Relaxed structures from a DFT study of an adlayer of PF3 on Rh(100)

They can include metastable forms and reference structures, such as a clean host or a free molecule. Learned potentials proposed many of the starting structures, and made any amorphous part.

A slab (F15P5Rh80), relaxed in rev-vdW-DF2 with the first 48 atoms held:
100
Lattice="10.7803 0 0 0 10.7803 0 0 0 25" pbc="T T F"
Rh 0 0 6
Rh 2.695 0 6
Rh 5.39 0 6
Rh 8.085 0 6
Rh 0 2.695 6
Rh 2.695 2.695 6
Rh 5.39 2.695 6
Rh 8.085 2.695 6
Rh 0 5.39 6
Rh 2.695 5.39 6
Rh 5.39 5.39 6
Rh 8.085 5.39 6
Rh 0 8.085 6
Rh 2.695 8.085 6
Rh 5.39 8.085 6
Rh 8.085 8.085 6
Rh 1.347 1.347 7.906
Rh 4.043 1.347 7.906
Rh 6.738 1.347 7.906
Rh 9.433 1.347 7.906
Rh 1.347 4.043 7.906
Rh 4.043 4.043 7.906
Rh 6.738 4.043 7.906
Rh 9.433 4.043 7.906
Rh 1.347 6.738 7.906
Rh 4.043 6.738 7.906
Rh 6.738 6.738 7.906
Rh 9.433 6.738 7.906
Rh 1.347 9.433 7.906
Rh 4.043 9.433 7.906
Rh 6.738 9.433 7.906
Rh 9.433 9.433 7.906
Rh 0 0 9.811
Rh 2.695 0 9.811
Rh 5.39 0 9.811
Rh 8.085 0 9.811
Rh 0 2.695 9.811
Rh 2.695 2.695 9.811
Rh 5.39 2.695 9.811
Rh 8.085 2.695 9.811
Rh 0 5.39 9.811
Rh 2.695 5.39 9.811
Rh 5.39 5.39 9.811
Rh 8.085 5.39 9.811
Rh 0 8.085 9.811
Rh 2.695 8.085 9.811
Rh 5.39 8.085 9.811
Rh 8.085 8.085 9.811
Rh 1.349 1.345 11.734
Rh 6.725 1.349 11.747
Rh 9.433 1.34 11.734
Rh 4.044 1.361 11.746
Rh 1.347 4.049 11.734
Rh 4.055 4.041 11.746
Rh 6.736 4.03 11.747
Rh 9.43 4.046 11.733
Rh 1.351 6.734 11.729
Rh 4.04 6.736 11.734
Rh 6.744 6.739 11.735
Rh 9.431 6.736 11.73
Rh 1.35 9.435 11.73
Rh 4.035 9.433 11.733
Rh 6.741 9.434 11.734
Rh 9.432 9.433 11.731
Rh 0 0 13.546
Rh -0.001 2.696 13.533
Rh 10.776 5.392 13.546
Rh 2.694 8.085 13.546
Rh 5.389 8.085 13.534
Rh 8.086 8.089 13.547
Rh 5.39 2.695 13.565
Rh 2.692 5.395 13.551
Rh 8.09 5.394 13.551
Rh 2.69 10.777 13.551
Rh 8.088 10.775 13.551
Rh 2.691 2.697 13.693
Rh 8.089 2.693 13.693
Rh 5.392 5.394 13.693
Rh -0.001 8.085 13.691
Rh 5.388 10.776 13.693
P 8.492 2.561 15.804
P 2.284 2.826 15.805
P 5.517 5.799 15.805
P 0.098 8.026 15.837
P 5.248 10.371 15.804
F 9.59 1.586 16.394
F 1.178 3.792 16.394
F 6.485 6.902 16.395
F 4.266 9.277 16.392
F 1.86 1.52 16.582
F 8.923 3.863 16.584
F 4.212 6.224 16.581
F 1.08 7.031 16.568
F 9.572 7.675 16.649
F 0.495 9.336 16.622
F 6.546 9.933 16.586
F 4.811 0.767 16.756
F 7.317 2.119 16.757
F 3.455 3.275 16.758
F 5.963 4.625 16.758

A slab (F15P5Rh80), relaxed in rev-vdW-DF2 with the first 48 atoms held:
100
Lattice="10.7803 0 0 0 10.7803 0 0 0 25" pbc="T T F"
Rh 0 0 6
Rh 2.695 0 6
Rh 5.39 0 6
Rh 8.085 0 6
Rh 0 2.695 6
Rh 2.695 2.695 6
Rh 5.39 2.695 6
Rh 8.085 2.695 6
Rh 0 5.39 6
Rh 2.695 5.39 6
Rh 5.39 5.39 6
Rh 8.085 5.39 6
Rh 0 8.085 6
Rh 2.695 8.085 6
Rh 5.39 8.085 6
Rh 8.085 8.085 6
Rh 1.347 1.347 7.906
Rh 4.043 1.347 7.906
Rh 6.738 1.347 7.906
Rh 9.433 1.347 7.906
Rh 1.347 4.043 7.906
Rh 4.043 4.043 7.906
Rh 6.738 4.043 7.906
Rh 9.433 4.043 7.906
Rh 1.347 6.738 7.906
Rh 4.043 6.738 7.906
Rh 6.738 6.738 7.906
Rh 9.433 6.738 7.906
Rh 1.347 9.433 7.906
Rh 4.043 9.433 7.906
Rh 6.738 9.433 7.906
Rh 9.433 9.433 7.906
Rh 0 0 9.811
Rh 2.695 0 9.811
Rh 5.39 0 9.811
Rh 8.085 0 9.811
Rh 0 2.695 9.811
Rh 2.695 2.695 9.811
Rh 5.39 2.695 9.811
Rh 8.085 2.695 9.811
Rh 0 5.39 9.811
Rh 2.695 5.39 9.811
Rh 5.39 5.39 9.811
Rh 8.085 5.39 9.811
Rh 0 8.085 9.811
Rh 2.695 8.085 9.811
Rh 5.39 8.085 9.811
Rh 8.085 8.085 9.811
Rh 1.347 1.34 11.733
Rh 4.056 1.348 11.746
Rh 9.431 1.345 11.733
Rh 6.736 1.36 11.746
Rh 1.349 4.045 11.734
Rh 4.044 4.029 11.747
Rh 6.725 4.041 11.747
Rh 9.434 4.05 11.735
Rh 1.348 6.737 11.73
Rh 4.035 6.738 11.734
Rh 6.741 6.735 11.733
Rh 9.432 6.737 11.73
Rh 1.351 9.435 11.729
Rh 4.041 9.434 11.734
Rh 6.744 9.432 11.734
Rh 9.429 9.436 11.73
Rh 0 2.693 13.534
Rh 0.003 5.39 13.547
Rh 2.695 8.085 13.546
Rh 5.39 8.085 13.533
Rh 8.086 8.08 13.547
Rh 10.779 10.779 13.546
Rh 5.39 2.694 13.565
Rh 2.689 5.393 13.551
Rh 8.089 5.395 13.551
Rh 2.692 10.775 13.55
Rh 8.09 10.777 13.551
Rh 2.691 2.693 13.693
Rh 8.089 2.697 13.693
Rh 5.388 5.394 13.693
Rh 0 8.085 13.691
Rh 5.392 10.776 13.693
P 2.285 2.551 15.804
P 8.493 2.826 15.805
P 5.249 5.796 15.804
P 10.769 8.208 15.837
P 5.521 10.37 15.805
F 1.19 1.569 16.391
F 9.593 3.798 16.394
F 4.271 6.893 16.392
F 6.486 9.263 16.393
F 8.922 1.523 16.583
F 1.847 3.849 16.587
F 6.548 6.231 16.587
F 1.244 8.792 16.592
F 9.66 9.048 16.58
F 4.216 9.948 16.583
F 10.62 6.873 16.665
F 5.972 0.76 16.758
F 3.461 2.112 16.756
F 7.319 3.269 16.757
F 4.808 4.62 16.756

A slab (F18P6Rh80), relaxed in rev-vdW-DF2 with the first 48 atoms held:
104
Lattice="10.7803 0 0 0 10.7803 0 0 0 25" pbc="T T F"
Rh 0 0 6
Rh 2.695 0 6
Rh 5.39 0 6
Rh 8.085 0 6
Rh 0 2.695 6
Rh 2.695 2.695 6
Rh 5.39 2.695 6
Rh 8.085 2.695 6
Rh 0 5.39 6
Rh 2.695 5.39 6
Rh 5.39 5.39 6
Rh 8.085 5.39 6
Rh 0 8.085 6
Rh 2.695 8.085 6
Rh 5.39 8.085 6
Rh 8.085 8.085 6
Rh 1.347 1.347 7.906
Rh 4.043 1.347 7.906
Rh 6.738 1.347 7.906
Rh 9.433 1.347 7.906
Rh 1.347 4.043 7.906
Rh 4.043 4.043 7.906
Rh 6.738 4.043 7.906
Rh 9.433 4.043 7.906
Rh 1.347 6.738 7.906
Rh 4.043 6.738 7.906
Rh 6.738 6.738 7.906
Rh 9.433 6.738 7.906
Rh 1.347 9.433 7.906
Rh 4.043 9.433 7.906
Rh 6.738 9.433 7.906
Rh 9.433 9.433 7.906
Rh 0 0 9.811
Rh 2.695 0 9.811
Rh 5.39 0 9.811
Rh 8.085 0 9.811
Rh 0 2.695 9.811
Rh 2.695 2.695 9.811
Rh 5.39 2.695 9.811
Rh 8.085 2.695 9.811
Rh 0 5.39 9.811
Rh 2.695 5.39 9.811
Rh 5.39 5.39 9.811
Rh 8.085 5.39 9.811
Rh 0 8.085 9.811
Rh 2.695 8.085 9.811
Rh 5.39 8.085 9.811
Rh 8.085 8.085 9.811
Rh 1.354 1.331 11.749
Rh 9.427 1.364 11.749
Rh 1.348 4.044 11.726
Rh 4.059 4.046 11.73
Rh 6.758 4.049 11.74
Rh 9.437 4.043 11.733
Rh 1.341 6.741 11.723
Rh 4.042 6.737 11.722
Rh 6.737 6.738 11.722
Rh 9.439 6.734 11.723
Rh 1.344 9.433 11.733
Rh 4.023 9.426 11.74
Rh 6.721 9.429 11.731
Rh 9.433 9.431 11.726
Rh 4.056 1.33 11.757
Rh 6.725 1.365 11.758
Rh 2.695 2.703 13.55
Rh 0.007 5.394 13.544
Rh 2.702 5.391 13.528
Rh 5.402 5.411 13.537
Rh 5.378 8.063 13.536
Rh 8.079 8.084 13.528
Rh 10.774 8.081 13.545
Rh 8.093 2.709 13.564
Rh 2.688 10.766 13.564
Rh 8.085 10.773 13.55
Rh 0.043 2.707 13.654
Rh 5.397 2.704 13.703
Rh 8.094 5.397 13.696
Rh 2.686 8.078 13.697
Rh 5.383 10.771 13.704
Rh 10.739 10.768 13.653
P 1.25 2.756 15.562
P 9.532 10.722 15.562
P 5.319 3.236 15.797
P 8.417 5.819 15.791
P 2.357 7.654 15.791
P 5.462 10.231 15.796
F 8.804 1.184 16.228
F 1.978 1.514 16.23
F 2.088 3.94 16.223
F 8.698 9.537 16.227
F 4.819 4.648 16.307
F 1.365 6.53 16.287
F 9.411 6.94 16.29
F 5.964 8.818 16.301
F 6.671 3.196 16.606
F 4.111 10.267 16.606
F 0.105 2.837 16.664
F 8.946 4.671 16.722
F 7.172 6.249 16.654
F 3.602 7.224 16.656
F 1.825 8.799 16.722
F 10.679 10.647 16.663
F 6.316 0.318 16.791
F 4.465 2.366 16.79

A slab (F18P6Rh80), relaxed in rev-vdW-DF2 with the first 48 atoms held:
104
Lattice="10.7803 0 0 0 10.7803 0 0 0 25" pbc="T T F"
Rh 0 0 6
Rh 2.695 0 6
Rh 5.39 0 6
Rh 8.085 0 6
Rh 0 2.695 6
Rh 2.695 2.695 6
Rh 5.39 2.695 6
Rh 8.085 2.695 6
Rh 0 5.39 6
Rh 2.695 5.39 6
Rh 5.39 5.39 6
Rh 8.085 5.39 6
Rh 0 8.085 6
Rh 2.695 8.085 6
Rh 5.39 8.085 6
Rh 8.085 8.085 6
Rh 1.347 1.347 7.906
Rh 4.043 1.347 7.906
Rh 6.738 1.347 7.906
Rh 9.433 1.347 7.906
Rh 1.347 4.043 7.906
Rh 4.043 4.043 7.906
Rh 6.738 4.043 7.906
Rh 9.433 4.043 7.906
Rh 1.347 6.738 7.906
Rh 4.043 6.738 7.906
Rh 6.738 6.738 7.906
Rh 9.433 6.738 7.906
Rh 1.347 9.433 7.906
Rh 4.043 9.433 7.906
Rh 6.738 9.433 7.906
Rh 9.433 9.433 7.906
Rh 0 0 9.811
Rh 2.695 0 9.811
Rh 5.39 0 9.811
Rh 8.085 0 9.811
Rh 0 2.695 9.811
Rh 2.695 2.695 9.811
Rh 5.39 2.695 9.811
Rh 8.085 2.695 9.811
Rh 0 5.39 9.811
Rh 2.695 5.39 9.811
Rh 5.39 5.39 9.811
Rh 8.085 5.39 9.811
Rh 0 8.085 9.811
Rh 2.695 8.085 9.811
Rh 5.39 8.085 9.811
Rh 8.085 8.085 9.811
Rh 4.048 1.343 11.731
Rh 6.726 1.341 11.733
Rh 1.346 1.351 11.728
Rh 9.426 1.353 11.728
Rh 1.342 6.742 11.731
Rh 4.044 6.734 11.728
Rh 6.745 6.732 11.728
Rh 9.444 6.744 11.733
Rh 1.352 9.431 11.721
Rh 4.039 9.435 11.721
Rh 6.741 9.431 11.721
Rh 9.429 9.435 11.721
Rh 4.044 4.019 11.762
Rh 6.741 4.023 11.759
Rh 1.346 4.066 11.762
Rh 9.429 4.062 11.759
Rh 10.778 0.006 13.528
Rh 10.774 2.69 13.539
Rh 5.396 5.395 13.539
Rh 2.696 8.094 13.535
Rh 5.392 8.079 13.528
Rh 8.087 8.104 13.533
Rh 2.694 10.771 13.535
Rh 8.084 10.762 13.533
Rh 5.389 2.68 13.566
Rh 0.001 5.405 13.566
Rh 2.686 2.682 13.683
Rh 8.083 2.686 13.709
Rh 2.704 5.403 13.683
Rh 8.087 5.399 13.709
Rh 0.001 8.093 13.7
Rh 5.389 10.772 13.7
P 2.078 2.275 15.724
P 3.313 5.81 15.724
P 8.287 2.215 15.803
P 7.884 5.871 15.803
P 0.123 8.503 15.814
P 5.268 10.363 15.814
F 1.15 1.075 16.193
F 4.24 7.01 16.192
F 8.203 0.73 16.346
F 7.969 7.355 16.346
F 1.369 3.418 16.549
F 4.022 4.667 16.548
F 1.479 8.988 16.45
F 6.21 9.294 16.487
F 9.962 9.571 16.487
F 3.912 9.877 16.451
F 9.594 2.608 16.584
F 6.577 5.478 16.585
F 5.549 0.754 16.823
F 3.24 1.997 16.751
F 7.249 2.852 16.799
F 8.922 5.233 16.799
F 2.151 6.088 16.751
F 10.622 7.331 16.823

A slab (F18P6Rh80), relaxed in rev-vdW-DF2 with the first 48 atoms held:
104
Lattice="10.7803 0 0 0 10.7803 0 0 0 25" pbc="T T F"
Rh 0 0 6
Rh 2.695 0 6
Rh 5.39 0 6
Rh 8.085 0 6
Rh 0 2.695 6
Rh 2.695 2.695 6
Rh 5.39 2.695 6
Rh 8.085 2.695 6
Rh 0 5.39 6
Rh 2.695 5.39 6
Rh 5.39 5.39 6
Rh 8.085 5.39 6
Rh 0 8.085 6
Rh 2.695 8.085 6
Rh 5.39 8.085 6
Rh 8.085 8.085 6
Rh 1.347 1.347 7.906
Rh 4.043 1.347 7.906
Rh 6.738 1.347 7.906
Rh 9.433 1.347 7.906
Rh 1.347 4.043 7.906
Rh 4.043 4.043 7.906
Rh 6.738 4.043 7.906
Rh 9.433 4.043 7.906
Rh 1.347 6.738 7.906
Rh 4.043 6.738 7.906
Rh 6.738 6.738 7.906
Rh 9.433 6.738 7.906
Rh 1.347 9.433 7.906
Rh 4.043 9.433 7.906
Rh 6.738 9.433 7.906
Rh 9.433 9.433 7.906
Rh 0 0 9.811
Rh 2.695 0 9.811
Rh 5.39 0 9.811
Rh 8.085 0 9.811
Rh 0 2.695 9.811
Rh 2.695 2.695 9.811
Rh 5.39 2.695 9.811
Rh 8.085 2.695 9.811
Rh 0 5.39 9.811
Rh 2.695 5.39 9.811
Rh 5.39 5.39 9.811
Rh 8.085 5.39 9.811
Rh 0 8.085 9.811
Rh 2.695 8.085 9.811
Rh 5.39 8.085 9.811
Rh 8.085 8.085 9.811
Rh 1.347 1.346 11.726
Rh 4.039 1.347 11.733
Rh 6.718 1.341 11.74
Rh 9.417 1.345 11.731
Rh 4.049 4.026 11.749
Rh 1.341 4.059 11.749
Rh 1.351 6.738 11.733
Rh 4.043 6.739 11.726
Rh 6.753 6.741 11.731
Rh 9.452 6.744 11.74
Rh 1.354 9.429 11.723
Rh 4.036 9.436 11.723
Rh 6.738 9.432 11.722
Rh 9.433 9.433 11.722
Rh 6.75 4.025 11.757
Rh 9.42 4.06 11.757
Rh 2.701 8.089 13.544
Rh 5.396 8.086 13.529
Rh 8.097 8.106 13.537
Rh 2.688 10.776 13.544
Rh 8.073 10.759 13.537
Rh 10.774 10.779 13.528
Rh 0 2.687 13.551
Rh 5.383 2.681 13.564
Rh 0.007 5.404 13.563
Rh 5.39 5.398 13.551
Rh 2.653 2.682 13.652
Rh 8.078 2.686 13.703
Rh 2.737 5.403 13.652
Rh 8.092 5.399 13.703
Rh 0.008 8.092 13.697
Rh 5.381 10.773 13.698
P 1.448 2.627 15.563
P 3.942 5.457 15.563
P 8.155 2.152 15.797
P 8.016 5.931 15.798
P 0.328 8.517 15.793
P 5.06 10.347 15.793
F 0.61 1.444 16.224
F 0.728 3.87 16.236
F 4.662 4.215 16.237
F 4.78 6.641 16.224
F 8.649 0.738 16.306
F 7.522 7.345 16.307
F 4.06 9.232 16.291
F 1.328 9.633 16.291
F 6.804 2.198 16.607
F 9.366 5.885 16.606
F 4.543 0.715 16.728
F 2.598 2.54 16.659
F 2.792 5.545 16.659
F 0.847 7.369 16.728
F 9.864 8.957 16.651
F 6.305 9.906 16.651
F 9.014 3.018 16.79
F 7.157 5.065 16.79

A slab (F18P6Rh80), relaxed in rev-vdW-DF2 with the first 48 atoms held:
104
Lattice="10.7803 0 0 0 10.7803 0 0 0 25" pbc="T T F"
Rh 0 0 6
Rh 2.695 0 6
Rh 5.39 0 6
Rh 8.085 0 6
Rh 0 2.695 6
Rh 2.695 2.695 6
Rh 5.39 2.695 6
Rh 8.085 2.695 6
Rh 0 5.39 6
Rh 2.695 5.39 6
Rh 5.39 5.39 6
Rh 8.085 5.39 6
Rh 0 8.085 6
Rh 2.695 8.085 6
Rh 5.39 8.085 6
Rh 8.085 8.085 6
Rh 1.347 1.347 7.906
Rh 4.043 1.347 7.906
Rh 6.738 1.347 7.906
Rh 9.433 1.347 7.906
Rh 1.347 4.043 7.906
Rh 4.043 4.043 7.906
Rh 6.738 4.043 7.906
Rh 9.433 4.043 7.906
Rh 1.347 6.738 7.906
Rh 4.043 6.738 7.906
Rh 6.738 6.738 7.906
Rh 9.433 6.738 7.906
Rh 1.347 9.433 7.906
Rh 4.043 9.433 7.906
Rh 6.738 9.433 7.906
Rh 9.433 9.433 7.906
Rh 0 0 9.811
Rh 2.695 0 9.811
Rh 5.39 0 9.811
Rh 8.085 0 9.811
Rh 0 2.695 9.811
Rh 2.695 2.695 9.811
Rh 5.39 2.695 9.811
Rh 8.085 2.695 9.811
Rh 0 5.39 9.811
Rh 2.695 5.39 9.811
Rh 5.39 5.39 9.811
Rh 8.085 5.39 9.811
Rh 0 8.085 9.811
Rh 2.695 8.085 9.811
Rh 5.39 8.085 9.811
Rh 8.085 8.085 9.811
Rh 1.337 1.328 11.746
Rh 4.037 1.329 11.736
Rh 6.741 1.36 11.729
Rh 9.435 1.361 11.748
Rh 1.349 4.043 11.726
Rh 4.066 4.049 11.735
Rh 6.745 4.048 11.736
Rh 9.432 4.041 11.73
Rh 1.345 6.742 11.726
Rh 6.736 6.734 11.732
Rh 9.426 6.734 11.725
Rh 1.337 9.437 11.728
Rh 6.732 9.436 11.727
Rh 9.43 9.433 11.726
Rh 4.062 6.742 11.755
Rh 4.017 9.422 11.76
Rh 5.393 0.008 13.535
Rh 2.698 5.386 13.536
Rh 10.776 5.393 13.535
Rh 8.085 8.086 13.534
Rh 10.763 8.089 13.531
Rh 8.067 10.778 13.531
Rh 0.044 2.711 13.645
Rh 2.698 2.711 13.552
Rh 8.092 2.701 13.553
Rh 5.399 5.389 13.558
Rh 2.685 10.771 13.566
Rh 5.399 2.693 13.687
Rh 8.089 5.39 13.7
Rh 2.672 8.072 13.693
Rh 5.398 8.092 13.69
Rh 10.766 10.775 13.722
P 1.332 2.837 15.535
P 2.11 7.496 15.713
P 5.63 8.742 15.744
P 5.436 2.503 15.834
P 8.206 5.474 15.847
P 10.095 10.567 15.776
F 0.823 6.657 16.125
F 1.915 4.162 16.191
F 2.251 1.77 16.286
F 9.555 9.18 16.298
F 6.765 9.717 16.259
F 8.952 0.703 16.365
F 4.421 9.424 16.491
F 4.866 1.227 16.552
F 6.836 2.511 16.562
F 0.156 2.693 16.607
F 9.16 4.512 16.635
F 3.158 6.684 16.57
F 8.637 6.81 16.557
F 4.704 3.583 16.71
F 6.901 5.205 16.681
F 1.872 8.664 16.74
F 5.875 7.606 16.807
F 0.355 0.014 16.928

A slab (F21P7Rh80), relaxed in rev-vdW-DF2 with the first 48 atoms held:
108
Lattice="10.7803 0 0 0 10.7803 0 0 0 25" pbc="T T F"
Rh 0 0 6
Rh 2.695 0 6
Rh 5.39 0 6
Rh 8.085 0 6
Rh 0 2.695 6
Rh 2.695 2.695 6
Rh 5.39 2.695 6
Rh 8.085 2.695 6
Rh 0 5.39 6
Rh 2.695 5.39 6
Rh 5.39 5.39 6
Rh 8.085 5.39 6
Rh 0 8.085 6
Rh 2.695 8.085 6
Rh 5.39 8.085 6
Rh 8.085 8.085 6
Rh 1.347 1.347 7.906
Rh 4.043 1.347 7.906
Rh 6.738 1.347 7.906
Rh 9.433 1.347 7.906
Rh 1.347 4.043 7.906
Rh 4.043 4.043 7.906
Rh 6.738 4.043 7.906
Rh 9.433 4.043 7.906
Rh 1.347 6.738 7.906
Rh 4.043 6.738 7.906
Rh 6.738 6.738 7.906
Rh 9.433 6.738 7.906
Rh 1.347 9.433 7.906
Rh 4.043 9.433 7.906
Rh 6.738 9.433 7.906
Rh 9.433 9.433 7.906
Rh 0 0 9.811
Rh 2.695 0 9.811
Rh 5.39 0 9.811
Rh 8.085 0 9.811
Rh 0 2.695 9.811
Rh 2.695 2.695 9.811
Rh 5.39 2.695 9.811
Rh 8.085 2.695 9.811
Rh 0 5.39 9.811
Rh 2.695 5.39 9.811
Rh 5.39 5.39 9.811
Rh 8.085 5.39 9.811
Rh 0 8.085 9.811
Rh 2.695 8.085 9.811
Rh 5.39 8.085 9.811
Rh 8.085 8.085 9.811
Rh 1.347 1.339 11.741
Rh 9.441 1.349 11.71
Rh 6.731 1.363 11.723
Rh 1.35 4.035 11.728
Rh 6.734 4.036 11.71
Rh 9.44 4.032 11.709
Rh 1.342 6.731 11.738
Rh 9.432 6.746 11.715
Rh 6.733 6.757 11.717
Rh 1.355 9.432 11.743
Rh 6.727 9.435 11.734
Rh 9.44 9.424 11.715
Rh 4.037 1.358 11.765
Rh 4.025 4.026 11.753
Rh 4.027 6.755 11.753
Rh 4.041 9.428 11.782
Rh 8.106 0.018 13.514
Rh 8.119 2.701 13.53
Rh 10.774 2.69 13.526
Rh 2.669 5.383 13.543
Rh 5.414 5.377 13.477
Rh 8.088 5.393 13.51
Rh 8.092 8.084 13.528
Rh 10.762 8.084 13.529
Rh 5.41 0.033 13.585
Rh 2.687 10.776 13.564
Rh 2.673 2.702 13.735
Rh 10.764 5.387 13.684
Rh 2.689 8.075 13.737
Rh 10.774 10.776 13.718
Rh 5.402 8.083 13.764
Rh 5.43 2.723 13.913
P 6.276 1.106 15.433
P 5.473 4.197 15.602
P 10.137 5.189 15.749
P 2.281 2.397 15.838
P 2.208 7.933 15.838
P 10.247 10.622 15.823
F 4.21 5.098 15.939
P 5.793 8.1 15.911
F 7.194 10.662 15.998
F 7.333 2.144 16.098
F 6.747 5.051 16.067
F 0.779 2.386 16.34
F 9.309 3.949 16.259
F 0.698 7.918 16.32
F 9.395 9.402 16.32
F 7.286 8.041 16.4
F 2.742 1.047 16.491
F 9.291 6.313 16.453
F 5.278 1.048 16.648
F 9.472 0.986 16.553
F 2.639 6.725 16.734
F 0.504 5.103 16.825
F 2.725 9.07 16.784
F 5.278 9.306 16.765
F 5.257 7.022 16.918
F 0.605 10.494 16.898
F 2.782 3.35 16.976
F 5.394 3.491 17.021

A slab (F21P7Rh80), relaxed in rev-vdW-DF2 with the first 48 atoms held:
108
Lattice="10.7803 0 0 0 10.7803 0 0 0 25" pbc="T T F"
Rh 0 0 6
Rh 2.695 0 6
Rh 5.39 0 6
Rh 8.085 0 6
Rh 0 2.695 6
Rh 2.695 2.695 6
Rh 5.39 2.695 6
Rh 8.085 2.695 6
Rh 0 5.39 6
Rh 2.695 5.39 6
Rh 5.39 5.39 6
Rh 8.085 5.39 6
Rh 0 8.085 6
Rh 2.695 8.085 6
Rh 5.39 8.085 6
Rh 8.085 8.085 6
Rh 1.347 1.347 7.906
Rh 4.043 1.347 7.906
Rh 6.738 1.347 7.906
Rh 9.433 1.347 7.906
Rh 1.347 4.043 7.906
Rh 4.043 4.043 7.906
Rh 6.738 4.043 7.906
Rh 9.433 4.043 7.906
Rh 1.347 6.738 7.906
Rh 4.043 6.738 7.906
Rh 6.738 6.738 7.906
Rh 9.433 6.738 7.906
Rh 1.347 9.433 7.906
Rh 4.043 9.433 7.906
Rh 6.738 9.433 7.906
Rh 9.433 9.433 7.906
Rh 0 0 9.811
Rh 2.695 0 9.811
Rh 5.39 0 9.811
Rh 8.085 0 9.811
Rh 0 2.695 9.811
Rh 2.695 2.695 9.811
Rh 5.39 2.695 9.811
Rh 8.085 2.695 9.811
Rh 0 5.39 9.811
Rh 2.695 5.39 9.811
Rh 5.39 5.39 9.811
Rh 8.085 5.39 9.811
Rh 0 8.085 9.811
Rh 2.695 8.085 9.811
Rh 5.39 8.085 9.811
Rh 8.085 8.085 9.811
Rh 1.349 1.336 11.744
Rh 9.443 1.348 11.72
Rh 6.731 1.357 11.72
Rh 1.346 4.035 11.73
Rh 4.014 4.037 11.746
Rh 6.736 4.045 11.705
Rh 9.441 4.032 11.712
Rh 1.34 6.731 11.737
Rh 9.434 6.749 11.717
Rh 4.022 6.755 11.746
Rh 6.736 6.759 11.715
Rh 1.359 9.432 11.741
Rh 6.734 9.431 11.733
Rh 9.44 9.425 11.728
Rh 4.031 1.353 11.768
Rh 4.056 9.423 11.792
Rh 8.111 2.716 13.523
Rh 10.777 2.691 13.528
Rh 2.666 5.387 13.544
Rh 5.421 5.391 13.481
Rh 8.09 5.399 13.511
Rh 8.097 8.089 13.537
Rh 10.771 8.083 13.531
Rh 5.42 0.009 13.604
Rh 8.073 0.035 13.558
Rh 2.681 10.773 13.567
Rh 5.396 2.728 13.696
Rh 10.763 5.389 13.686
Rh 2.686 8.076 13.725
Rh 10.771 10.778 13.701
Rh 2.676 2.698 13.757
Rh 5.403 8.065 13.791
P 6.53 0.646 15.459
P 5.474 3.99 15.529
P 10.191 5.164 15.76
P 2.32 7.942 15.845
P 10.305 10.568 15.81
P 2.283 2.428 15.868
F 4.285 4.972 15.914
P 5.893 7.886 15.911
F 7.335 1.94 15.982
F 6.789 4.713 16.068
F 0.775 2.331 16.338
F 9.385 3.909 16.275
F 7.421 7.894 16.294
F 9.543 9.294 16.318
F 0.845 7.843 16.403
F 7.322 10.422 16.396
F 5.332 0.775 16.489
F 9.35 6.265 16.5
F 9.519 0.887 16.602
F 2.824 1.137 16.57
F 2.88 6.774 16.729
F 2.822 9.123 16.743
F 0.585 5.089 16.808
F 0.714 10.474 16.834
F 5.292 3.178 16.877
F 5.514 6.739 16.91
F 5.359 9.015 16.859
F 2.69 3.446 16.985

A slab (F21P7Rh80), relaxed in rev-vdW-DF2 with the first 48 atoms held:
108
Lattice="10.7803 0 0 0 10.7803 0 0 0 25" pbc="T T F"
Rh 0 0 6
Rh 2.695 0 6
Rh 5.39 0 6
Rh 8.085 0 6
Rh 0 2.695 6
Rh 2.695 2.695 6
Rh 5.39 2.695 6
Rh 8.085 2.695 6
Rh 0 5.39 6
Rh 2.695 5.39 6
Rh 5.39 5.39 6
Rh 8.085 5.39 6
Rh 0 8.085 6
Rh 2.695 8.085 6
Rh 5.39 8.085 6
Rh 8.085 8.085 6
Rh 1.347 1.347 7.906
Rh 4.043 1.347 7.906
Rh 6.738 1.347 7.906
Rh 9.433 1.347 7.906
Rh 1.347 4.043 7.906
Rh 4.043 4.043 7.906
Rh 6.738 4.043 7.906
Rh 9.433 4.043 7.906
Rh 1.347 6.738 7.906
Rh 4.043 6.738 7.906
Rh 6.738 6.738 7.906
Rh 9.433 6.738 7.906
Rh 1.347 9.433 7.906
Rh 4.043 9.433 7.906
Rh 6.738 9.433 7.906
Rh 9.433 9.433 7.906
Rh 0 0 9.811
Rh 2.695 0 9.811
Rh 5.39 0 9.811
Rh 8.085 0 9.811
Rh 0 2.695 9.811
Rh 2.695 2.695 9.811
Rh 5.39 2.695 9.811
Rh 8.085 2.695 9.811
Rh 0 5.39 9.811
Rh 2.695 5.39 9.811
Rh 5.39 5.39 9.811
Rh 8.085 5.39 9.811
Rh 0 8.085 9.811
Rh 2.695 8.085 9.811
Rh 5.39 8.085 9.811
Rh 8.085 8.085 9.811
Rh 1.337 1.339 11.737
Rh 9.436 1.345 11.712
Rh 6.73 1.367 11.725
Rh 1.341 4.026 11.726
Rh 6.726 4.037 11.712
Rh 9.435 4.036 11.714
Rh 1.332 6.714 11.747
Rh 4.041 6.737 11.727
Rh 9.435 6.749 11.739
Rh 6.74 6.763 11.722
Rh 1.348 9.435 11.741
Rh 6.739 9.433 11.738
Rh 9.443 9.418 11.742
Rh 4.061 9.458 11.745
Rh 4.041 1.367 11.757
Rh 4.022 4.017 11.751
Rh 8.094 0.019 13.518
Rh 8.101 2.699 13.53
Rh 10.765 2.683 13.528
Rh 2.683 5.366 13.539
Rh 5.398 5.382 13.484
Rh 8.074 5.388 13.513
Rh 2.71 8.073 13.538
Rh 2.695 10.771 13.549
Rh 5.408 0.042 13.587
Rh 8.085 8.084 13.553
Rh 10.764 0 13.713
Rh 2.661 2.687 13.738
Rh 10.743 5.364 13.711
Rh 0.06 8.069 13.659
Rh 5.398 8.091 13.719
Rh 5.409 2.74 13.925
P 6.124 1.077 15.497
P 1.442 7.789 15.511
P 5.367 4.218 15.632
P 9.909 5.072 15.712
P 2.206 2.239 15.81
P 10.062 10.572 15.772
P 5.402 8.148 15.903
F 4.01 4.963 15.966
F 9.066 3.799 16.12
F 6.515 5.236 16.101
F 2.123 6.458 16.05
F 6.929 10.615 16.143
F 7.192 2.081 16.155
F 9.123 9.377 16.186
F 2.529 0.793 16.341
F 0.708 2.324 16.322
F 2.298 8.84 16.335
F 8.997 6.16 16.391
F 9.314 0.964 16.485
F 5.047 1.116 16.645
F 0.294 7.727 16.624
F 6.801 8.038 16.609
F 4.809 9.388 16.65
F 4.659 7.102 16.801
F 0.181 4.937 16.877
F 0.34 10.372 16.916
F 2.802 3.031 17.022
F 5.39 3.524 17.059
